La2MgS4 (space group I-42d); DFT (r2SCAN); abs(CQ) for Mg: 10.8 MHz; frequency of the uppermost Mg NQR line: 3.23 MHz; main component Vzz of the EFG tensor at S: -3.91 ×10²¹ V/m²; EFG asymmetry parameter η at the S site: 0.91; abs(CQ) for S: 6.56 MHz; frequency of the uppermost S NQR line: 3.70 MHz